DFT results

Formula & Symmetry & Case & Functional & Remark & Result & measured \\
\hline
HfSSe & - & freestanding sheet & PBEsol & doubtful: it includes the strain energy of another functional's geometry & heat of formation -1.44 eV atom⁻¹ & - \\
CdSnO2 & P4/nmm, tetragonal & under 1 GPa & r²SCAN+rVV10 & - & average electron effective mass 0.47 m_e & - \\
YNi2Al3 & P6/mmm, hexagonal & - & PBEsol & - & a-axis length 8.942 Å; c 4.037 Å; crystallographic density Dx 5.118 g/cm^3; average nearest-neighbour interatomic distance 2.559 Å & a = 9.02, c = 4.07 Å (HoNi2.6Ga2.4 type) \\
Co2GeSi & P21, monoclinic & +2.4% uniaxial deformation along [001], cell otherwise fixed & r2SCAN & - & E_strain 5.975 meV atom⁻¹; uniaxial tensile stress (negative in compression) 6.753 GPa & - \\
α-quartz SiO2 & P3221, trigonal & - & HSE06 & - & calculated band gap Eg 7.52 eV & band gap = 9.0 eV (quartz, approximate) \\
Cd5ZnS5Se & P2 & -1.5% uniaxial strain along [001] & r2SCAN & - & a-axis length 5.872 Å; length of lattice vector b 5.885 Å; c 9.085 Å; crystallographic density Dx 4.834 g/cm^3; average nearest-neighbour interatomic distance 2.471 Å; shortest bond length from Zn to its first coordination sphere 2.347 Å & - \\
rock-salt ZnO & Fm-3m, cubic & biaxially strained by -3% in the (110) plane & SevenNet-l3i5 (machine-learned potential) & - & E_strain 15.68 meV atom⁻¹; avg. in-plane stress (+ = tension) -8.285 GPa & - \\
SiGe & C2/c & - & PBEsol & - & electronic density of states near the Fermi level (within about 0.2 eV) 0.162 states/eV per atom & - \\